Calculated properties

SiO2(101) (α-cristobalite, OCH3 coverage 4.9 nm⁻²), reaction OMe* + MoOCl4 → MoOCl4(OMe)* (bound by one of its O in the place of that OMe), 1.63 nm² supercell | r²SCAN+rVV10 (remark: an unconfirmed saddle) | q_B(reacting Si, TS) from Bader charge analysis 3.34 e | q_B(reacting Mo, TS) from Bader charge analysis 2.45 e